Relaxed structures from a DFT study of Ti on Hf's site next to interstitial O in HfO2 (P21/c)

They can include metastable forms, forms that only their symmetry keeps from distorting, and reference structures, such as a clean host or a free molecule. Many lattices were held, and may come from another functional. Learned potentials proposed many of the starting structures, and made any amorphous part.

A supercell with the defect (31 Hf, 65 O and 1 Ti atoms, charge +1, net moment 1 μB), relaxed in r2SCAN:
97
Lattice="1.7293 0 -10.4475 9.3624 0 5.2101 -5.1136 -10.3633 0.0068" pbc="T T T"
O -1.293 -8.676 -9.705
Hf 0.412 -2.374 -9.363
Hf -2.486 -10.145 -8.928
O -0.811 -6.118 -8.574
O 4.333 -0.893 -8.63
O 1.064 -9.03 -7.96
O 1.043 -3.858 -7.959
O 1.543 -6.508 -7.719
O 1.547 -1.337 -7.734
O -1.722 -9.455 -7.083
O 3.366 -4.273 -7.074
Hf 5.049 -5.366 -6.755
Hf 5.077 -0.216 -6.75
Hf -0.029 -5.427 -6.721
Hf 2.186 -7.99 -6.315
Hf 2.176 -2.814 -6.326
Hf 7.299 -2.804 -6.309
O -1.231 -6.901 -5.978
O 3.893 -6.879 -6.019
O 3.87 -1.679 -5.992
O 0.627 -9.111 -5.348
O 5.707 -9.094 -5.339
O 0.621 -3.932 -5.333
O 5.729 -3.924 -5.335
O 1.091 -6.459 -5.089
O 6.193 -6.434 -5.1
O 1.113 -1.27 -5.118
O 6.208 -1.271 -5.098
O -2.122 -8.796 -4.523
O 2.93 -8.652 -4.427
O 2.933 -3.478 -4.437
O 8.067 -3.488 -4.436
Hf -0.483 -7.597 -4.101
Hf 4.618 -7.555 -4.12
Hf -0.472 -2.388 -4.136
Hf 4.631 -2.375 -4.127
Hf -3.368 -10.221 -3.759
Hf 1.756 -10.148 -3.711
Hf 1.745 -4.971 -3.7
Hf 6.873 -4.958 -3.69
O -1.653 -6.056 -3.395
O 3.453 -6.056 -3.401
O 8.582 -0.895 -3.424
O 3.496 -0.878 -3.314
O 0.225 -9.096 -2.726
O 5.302 -9.035 -2.735
O 0.194 -3.837 -2.714
O 5.312 -3.844 -2.725
O 0.657 -6.534 -2.485
O 5.77 -6.514 -2.499
O 0.711 -1.317 -2.505
O 5.782 -1.334 -2.453
O -2.178 -8.25 -2.265
O 2.528 -9.492 -1.819
O 2.523 -4.273 -1.821
O 7.626 -4.324 -1.815
O -2.418 -9.516 -1.749
Hf 9.329 -0.226 -1.555
Hf -0.888 -5.373 -1.525
Hf 4.212 -5.409 -1.516
Ti 4.383 -0.367 -1.494
Hf 1.311 -8.029 -1.102
Hf 6.428 -7.997 -1.112
Hf 1.349 -2.786 -1.098
Hf 6.455 -2.842 -1.085
O 3.034 -6.907 -0.8
O 8.169 -1.738 -0.815
O 3.104 -1.582 -0.831
O -2.187 -6.715 -0.65
O -0.249 -9.203 -0.171
O 4.864 -9.123 -0.117
O -0.211 -3.915 -0.127
O 4.868 -3.934 -0.111
O 0.215 -6.468 0.109
O 5.357 -6.463 0.127
O 5.394 -1.283 0.092
O 0.259 -1.249 0.095
O 2.061 -8.647 0.799
O 7.187 -3.475 0.798
O 2.098 -3.44 0.765
Hf -1.327 -7.553 1.114
Hf 3.782 -7.558 1.085
Hf 3.81 -2.357 1.092
Hf 0.894 -10.148 1.517
Hf 0.89 -4.957 1.5
Hf 5.991 -4.965 1.529
O 2.593 -6.049 1.792
O 7.746 -0.864 1.794
O 4.553 -9.032 2.516
O 4.429 -3.821 2.501
O 4.871 -6.469 2.732
O 4.933 -1.32 2.72
O 1.66 -9.472 3.398
O 6.761 -4.275 3.388
Hf 8.472 -0.213 3.686
Hf 5.469 -7.873 4.197
O 7.293 -1.706 4.412

A supercell with the defect (31 Hf, 65 O and 1 Ti atoms, charge +1, net moment 1 μB), relaxed in HSE06:
97
Lattice="1.7293 0 -10.4475 9.3624 0 5.2101 -5.1136 -10.3633 0.0068" pbc="T T T"
O -1.291 -8.682 -9.716
Hf 0.408 -2.372 -9.364
Hf -2.482 -10.142 -8.928
O -0.822 -6.127 -8.552
O 4.325 -0.904 -8.619
O 1.076 -9.028 -7.975
O 1.055 -3.858 -7.968
O 1.53 -6.504 -7.711
O 1.535 -1.335 -7.73
O -1.715 -9.445 -7.095
O 3.376 -4.258 -7.093
Hf 5.042 -5.362 -6.756
Hf 5.072 -0.216 -6.752
Hf -0.035 -5.427 -6.718
Hf 2.192 -7.99 -6.321
Hf 2.18 -2.815 -6.329
Hf 7.303 -2.805 -6.309
O -1.24 -6.889 -5.963
O 3.884 -6.862 -6.003
O 3.86 -1.665 -5.978
O 0.639 -9.109 -5.362
O 5.715 -9.089 -5.346
O 0.631 -3.929 -5.341
O 5.739 -3.923 -5.343
O 1.081 -6.458 -5.084
O 6.184 -6.436 -5.092
O 1.103 -1.273 -5.115
O 6.194 -1.271 -5.088
O -2.128 -8.791 -4.516
O 2.943 -3.491 -4.455
O 8.076 -3.5 -4.452
O 2.94 -8.667 -4.449
Hf -0.484 -7.592 -4.105
Hf 4.611 -7.555 -4.117
Hf -0.478 -2.39 -4.137
Hf 4.623 -2.371 -4.128
Hf -3.37 -10.228 -3.772
Hf 1.76 -10.142 -3.716
Hf 1.748 -4.97 -3.699
Hf 6.877 -4.953 -3.688
O -1.66 -6.065 -3.382
O 3.44 -6.072 -3.384
O 8.571 -0.909 -3.411
O 3.489 -0.883 -3.297
O 0.24 -9.088 -2.742
O 5.312 -9.036 -2.742
O 0.205 -3.837 -2.72
O 5.323 -3.842 -2.732
O 0.645 -6.529 -2.477
O 5.758 -6.513 -2.489
O 0.705 -1.315 -2.502
O 5.769 -1.331 -2.438
O -2.167 -8.28 -2.243
O 2.539 -9.474 -1.842
O 2.532 -4.26 -1.837
O 7.636 -4.308 -1.83
O -2.394 -9.503 -1.742
Hf 9.321 -0.227 -1.56
Hf -0.9 -5.38 -1.522
Hf 4.206 -5.412 -1.515
Ti 4.385 -0.385 -1.485
Hf 1.313 -8.031 -1.106
Hf 6.434 -7.999 -1.107
Hf 1.351 -2.79 -1.101
Hf 6.459 -2.845 -1.083
O 3.024 -6.893 -0.783
O 8.158 -1.722 -0.798
O 3.107 -1.579 -0.82
O -2.189 -6.712 -0.642
O -0.229 -9.223 -0.189
O 4.872 -9.127 -0.127
O -0.201 -3.916 -0.135
O 4.88 -3.937 -0.116
O 0.204 -6.474 0.119
O 5.344 -6.466 0.135
O 5.384 -1.293 0.101
O 0.251 -1.249 0.099
O 2.107 -3.453 0.747
O 2.074 -8.666 0.779
O 7.198 -3.491 0.781
Hf 3.777 -7.558 1.083
Hf -1.342 -7.542 1.115
Hf 3.805 -2.359 1.094
Hf 0.899 -10.148 1.514
Hf 0.893 -4.957 1.497
Hf 5.997 -4.965 1.528
O 2.583 -6.064 1.808
O 7.739 -0.879 1.81
O 4.575 -9.033 2.511
O 4.438 -3.822 2.493
O 4.861 -6.467 2.741
O 4.921 -1.318 2.728
O 1.673 -9.455 3.377
O 6.767 -4.261 3.372
Hf 8.471 -0.213 3.684
Hf 5.464 -7.858 4.207
O 7.284 -1.69 4.428

A supercell with the defect (31 Hf, 65 O and 1 Ti atoms, charge +1, net moment 1 μB), relaxed in PBEsol:
97
Lattice="1.7293 0 -10.4475 9.3624 0 5.2101 -5.1136 -10.3633 0.0068" pbc="T T T"
O -1.287 -8.678 -9.709
Hf 0.415 -2.369 -9.362
Hf -2.488 -10.14 -8.93
O -0.814 -6.119 -8.574
O 4.332 -0.891 -8.631
O 1.064 -9.029 -7.955
O 1.043 -3.857 -7.957
O 1.542 -6.509 -7.72
O 1.547 -1.338 -7.736
O -1.72 -9.456 -7.083
O 3.368 -4.274 -7.075
Hf 5.052 -5.372 -6.754
Hf -0.028 -5.432 -6.719
Hf 5.079 -0.222 -6.749
Hf 2.182 -7.995 -6.314
Hf 2.174 -2.819 -6.326
Hf 7.297 -2.809 -6.309
O -1.233 -6.902 -5.977
O 3.891 -6.88 -6.019
O 3.868 -1.68 -5.991
O 0.627 -9.113 -5.343
O 5.71 -9.096 -5.338
O 0.621 -3.933 -5.331
O 5.729 -3.925 -5.332
O 1.088 -6.46 -5.089
O 6.194 -6.433 -5.105
O 1.111 -1.268 -5.12
O 6.207 -1.271 -5.1
O -2.117 -8.8 -4.529
O 2.932 -8.652 -4.428
O 2.934 -3.476 -4.437
O 8.069 -3.486 -4.436
Hf -0.485 -7.595 -4.097
Hf 4.621 -7.551 -4.122
Hf -0.47 -2.382 -4.135
Hf 4.632 -2.368 -4.125
Hf -3.373 -10.216 -3.758
Hf 1.754 -10.144 -3.711
Hf 1.742 -4.967 -3.7
Hf 6.87 -4.952 -3.692
O -1.657 -6.056 -3.392
O 3.452 -6.055 -3.401
O 8.58 -0.894 -3.423
O 3.495 -0.874 -3.313
O 0.222 -9.098 -2.72
O 5.304 -9.034 -2.734
O 0.195 -3.836 -2.711
O 5.312 -3.843 -2.723
O 0.656 -6.536 -2.485
O 5.77 -6.516 -2.504
O 0.709 -1.319 -2.508
O 5.782 -1.336 -2.456
O -2.181 -8.247 -2.271
O -2.411 -9.516 -1.754
O 2.53 -9.492 -1.82
O 2.524 -4.275 -1.821
O 7.628 -4.325 -1.816
Hf 9.331 -0.231 -1.554
Hf -0.885 -5.377 -1.524
Hf 4.214 -5.415 -1.516
Ti 4.384 -0.37 -1.493
Hf 1.308 -8.034 -1.102
Hf 6.425 -8.001 -1.114
Hf 1.347 -2.791 -1.099
Hf 6.452 -2.846 -1.086
O 3.032 -6.909 -0.8
O 8.167 -1.739 -0.814
O 3.103 -1.582 -0.833
O -2.189 -6.71 -0.646
O -0.249 -9.204 -0.167
O 4.865 -9.123 -0.117
O -0.21 -3.915 -0.125
O 4.868 -3.934 -0.109
O 0.215 -6.466 0.108
O 5.357 -6.461 0.122
O 5.394 -1.282 0.091
O 0.259 -1.249 0.093
O 2.063 -8.646 0.799
O 7.189 -3.475 0.797
O 2.101 -3.439 0.764
Hf 3.784 -7.553 1.085
Hf -1.322 -7.548 1.115
Hf 3.813 -2.351 1.092
Hf 0.892 -10.143 1.518
Hf 0.889 -4.95 1.5
Hf 5.988 -4.96 1.528
O 2.591 -6.048 1.793
O 7.743 -0.863 1.795
O 4.553 -9.033 2.516
O 4.43 -3.82 2.502
O 4.871 -6.471 2.727
O 4.932 -1.32 2.719
O 1.661 -9.472 3.398
O 6.763 -4.276 3.388
Hf 8.474 -0.217 3.687
Hf 5.474 -7.878 4.194
O 7.292 -1.707 4.413

A supercell with the defect (31 Hf, 65 O and 1 Ti atoms, charge +1, net moment 1 μB), relaxed in RPBE:
97
Lattice="1.7293 0 -10.4475 9.3624 0 5.2101 -5.1136 -10.3633 0.0068" pbc="T T T"
O -1.302 -8.663 -9.685
Hf 0.417 -2.374 -9.365
Hf -2.491 -10.146 -8.928
O 4.348 -0.872 -8.653
O -0.801 -6.103 -8.591
O 1.026 -3.858 -7.952
O 1.049 -9.029 -7.948
O 1.56 -6.512 -7.731
O 1.564 -1.342 -7.742
O -1.733 -9.474 -7.067
O 3.345 -4.303 -7.045
Hf 5.053 -5.366 -6.755
Hf 5.082 -0.218 -6.752
Hf -0.024 -5.427 -6.722
Hf 2.183 -7.991 -6.315
Hf 2.172 -2.815 -6.324
Hf 7.296 -2.805 -6.309
O 3.913 -6.911 -6.052
O -1.214 -6.921 -6.001
O 3.884 -1.702 -6.016
O 0.616 -9.116 -5.338
O 5.693 -9.1 -5.33
O 0.606 -3.935 -5.323
O 5.714 -3.925 -5.326
O 1.107 -6.457 -5.099
O 6.199 -6.425 -5.105
O 1.126 -1.263 -5.127
O 6.223 -1.268 -5.108
O -2.116 -8.798 -4.529
O 2.908 -8.621 -4.393
O 8.052 -3.465 -4.409
O 2.913 -3.449 -4.407
Hf -0.475 -7.601 -4.106
Hf 4.62 -7.554 -4.12
Hf -0.468 -2.385 -4.136
Hf 4.634 -2.373 -4.126
Hf -3.37 -10.215 -3.754
Hf 1.754 -10.152 -3.709
Hf 1.741 -4.971 -3.698
Hf 6.868 -4.957 -3.688
O 8.605 -0.864 -3.454
O -1.64 -6.042 -3.42
O 3.473 -6.024 -3.432
O 3.51 -0.857 -3.332
O 0.211 -9.103 -2.712
O 5.288 -9.033 -2.726
O 0.181 -3.833 -2.706
O 5.296 -3.842 -2.715
O 0.672 -6.54 -2.495
O 5.783 -6.517 -2.509
O 0.724 -1.322 -2.513
O 5.799 -1.339 -2.467
O -2.188 -8.253 -2.267
O 2.509 -9.525 -1.784
O 7.607 -4.353 -1.785
O 2.506 -4.299 -1.791
O -2.434 -9.531 -1.726
Hf 9.335 -0.227 -1.553
Hf -0.883 -5.374 -1.528
Hf 4.217 -5.41 -1.516
Ti 4.39 -0.359 -1.499
Hf 1.308 -8.029 -1.1
Hf 6.424 -7.997 -1.115
Hf 1.348 -2.785 -1.096
Hf 6.453 -2.841 -1.086
O 3.113 -1.594 -0.853
O 3.053 -6.937 -0.831
O 8.191 -1.77 -0.847
O -2.192 -6.707 -0.65
O -0.269 -9.198 -0.159
O 4.851 -9.122 -0.107
O -0.224 -3.917 -0.12
O 4.852 -3.934 -0.103
O 0.228 -6.464 0.096
O 5.374 -6.46 0.119
O 5.409 -1.273 0.081
O 0.272 -1.246 0.086
O 2.038 -8.612 0.833
O 2.083 -3.416 0.791
O 7.168 -3.445 0.827
Hf -1.318 -7.556 1.112
Hf 3.786 -7.559 1.086
Hf 3.815 -2.354 1.089
Hf 0.89 -10.146 1.518
Hf 0.888 -4.956 1.499
Hf 5.987 -4.964 1.529
O 2.613 -6.018 1.76
O 7.767 -0.829 1.76
O 4.533 -9.032 2.524
O 4.414 -3.818 2.51
O 4.882 -6.473 2.723
O 4.949 -1.324 2.71
O 1.639 -9.503 3.43
O 6.748 -4.296 3.408
Hf 8.475 -0.214 3.684
Hf 5.466 -7.878 4.199
O 7.312 -1.737 4.381
